Computed values

Formula & Symmetry & System & Method & Result \\
\hline
C6H6N2OS2 & P21 & at 2 GPa & rVV10 & min. optical phonon freq. at Γ (imag. as negative) 65.93 cm⁻¹ \\
tetragonal TiZrBa₂N₄ & P4mm & - & PET-MAD-S 1.6 (machine-learned potential) & min. optical phonon freq. at Γ (imag. as negative) 97.82 cm⁻¹ \\
C4H4N8O2 & P21/c & at 1.5 GPa & HSE06+D3(BJ) & min. optical phonon freq. at Γ (imag. as negative) 55.29 cm⁻¹ \\
Sr2Li2TiSe5 & C2/m & - & SevenNet-l3i5 (machine-learned potential) & min. optical phonon freq. at Γ (imag. as negative) -98.48 cm⁻¹ \\
orthorhombic Al₅MoTi₆ & Cmmm & - & GGA-PBEsol & min. optical phonon freq. at Γ (imag. as negative) -31.62 cm⁻¹ \\
ZrPo & P63/mmc & +1.5% uniaxial strain along [1-100] & DFT-LDA & min. optical phonon freq. at Γ (imag. as negative) 96.12 cm⁻¹ \\
tetragonal SnNbAs & P4/nmm & - & SevenNet-l3i5 (machine-learned potential) & min. optical phonon freq. at Γ (imag. as negative) 65.98 cm⁻¹ \\
KTlIn2Cl4 & P2/m & - & r²SCAN & min. optical phonon freq. at Γ (imag. as negative) -41.26 cm⁻¹ \\
Hf2ZrSn2Se10 & P-3m1 & - & PET-MAD-S 1.6+D3(BJ) (machine-learned potential) & min. optical phonon freq. at Γ (imag. as negative) 11.70 cm⁻¹ \\
trigonal Ag₃Pt₆Ru & P3m1 & - & MACE-MPA-0 (machine-learned potential) & min. optical phonon freq. at Γ (imag. as negative) 13.78 cm⁻¹ \\
monoclinic ZrHf₅N₂ & C2 & - & SevenNet-0 (machine-learned potential) & min. optical phonon freq. at Γ (imag. as negative) 67.69 cm⁻¹ \\
monoclinic CuCoO₃ & C2/m & - & CHGNet 0.3.0 (machine-learned potential) & min. optical phonon freq. at Γ (imag. as negative) 55.36 cm⁻¹ \\
trigonal IrKSe₂ & P3̄m1 & - & SevenNet-0 (machine-learned potential) & min. optical phonon freq. at Γ (imag. as negative) 76.94 cm⁻¹ \\
Ti2Co4GaAl & P4/mmm & - & MACE-MPA-0 (machine-learned potential) & min. optical phonon freq. at Γ (imag. as negative) 156.0 cm⁻¹ \\
orthorhombic CaCs₂ClI₃ & Immm & - & PET-OMat-S (machine-learned potential) & min. optical phonon freq. at Γ (imag. as negative) 14.65 cm⁻¹ \\
tetragonal PdNi₂Co & P4/mmm & - & GGA-PBEsol & min. optical phonon freq. at Γ (imag. as negative) 126.0 cm⁻¹ \\
tetragonal CaK₂Br₄ & I4/mmm & - & PET-OMat-S (machine-learned potential) & min. optical phonon freq. at Γ (imag. as negative) -35.24 cm⁻¹ \\
orthorhombic ZnCu₂Pd₆ & Fmmm & - & PET-OMat-S (machine-learned potential) & min. optical phonon freq. at Γ (imag. as negative) 97.25 cm⁻¹ \\
orthorhombic Ni₅PtSi₆ & Pmm2 & - & GGA-PBEsol & min. optical phonon freq. at Γ (imag. as negative) 74.54 cm⁻¹ \\
monoclinic Zr₂HfN₃ & P2₁/m & - & r²SCAN & min. optical phonon freq. at Γ (imag. as negative) 113.8 cm⁻¹ \\
SrAuSi2 & Cmcm & - & SevenNet-0 (machine-learned potential) & min. optical phonon freq. at Γ (imag. as negative) 22.25 cm⁻¹ \\
orthorhombic Sn₃HfO₈ & Cmmm & - & GGA-PBEsol & min. optical phonon freq. at Γ (imag. as negative) 96.80 cm⁻¹; mean electronic dielectric constant ε∞ 4.537; directionally averaged long-wavelength refractive index 2.130 \\
Y2TeS & P63/mmc & - & DFT-LDA & min. optical phonon freq. at Γ (imag. as negative) 81.41 cm⁻¹ \\
triclinic C₂₀H₁₀N₄S₂ & P1̄ & pressure: 1 GPa & r2SCAN+D3(BJ) & min. optical phonon freq. at Γ (imag. as negative) 27.56 cm⁻¹ \\